Simulation summary

Formula, Symmetry, Case, Functional, Remark, Result
Cd6Se5Te, Cm, biaxially strained by -1.6% in the (100) plane, DFT (LDA), -, "energy relative to the unstrained cell 3.533 meV/atom; mean in-plane stress, positive in tension -1.153 GPa"
wurtzite GaN, P63mc, -1% uniaxial strain along [1-100], Stillinger-Weber (force field), -, "energy relative to the unstrained cell 1.009 meV/atom; uniaxial stress, positive in tension -2.780 GPa"
tetragonal BaTiO3, P4mm, +5.4% shear strain between [110] and [001], PET-OMat-S (machine-learned potential), "doubtful: the cells may differ in a second way, such as a distortion that only some of them made, so their differences needn't come from the stated change", energy relative to the unstrained cell 7.248 meV/atom; shear stress 4.318 GPa
Ti4VCN4, Immm, biaxially strained by -0.5% in the (001) plane, PET-OMAD-S (machine-learned potential), -, "energy relative to the unstrained cell 0.812 meV/atom; mean in-plane stress, positive in tension -2.828 GPa"